First-principles data

We ran DFT-r2SCAN on F6 Li2 Pa1 (space group P3̄1m) and found that its electron DOS effective mass is 27 m₀, its effective density of states for electrons at T = 300 K is 3.5e+21 per cm³, its CB1–CB2 separation within the CBM spin channel is 0.00 eV, its ΔE from CBM to opposite-spin CBM is 0.06 eV, its valence-band density-of-states effective mass is 18 m₀ and its effective valence band density of states (300 K) is 2e+21 per cm³. We ran r2SCAN+U+rVV10 on CsCrCl3 (space group C2/c) and found that its electron DOS effective mass is 10 m₀, its effective density of states for electrons at T = 300 K is 8.1e+20 per cm³, its CB1–CB2 separation within the CBM spin channel is 1.87 eV, its valence-band hole effective mass is 13 m₀, its valence-band density-of-states effective mass is 13 m₀ and its effective valence band density of states (300 K) is 1.2e+21 per cm³.